Calculated properties

compound  symmetry  case  method  result
MgAl3GeN5  No. 36  -  HSEsol  volume 10.7 Å³/atom
Ca3MnN3  No. 176  compare: structure  LDA against the same structure relaxed again  energy in LDA above the lower structure in its try's report 22 meV per atom